crystal & method & energy relative to the P21/c phase [meV per atom] \\
\hline
anatase-type TaNO & r²SCAN & 68.68 \\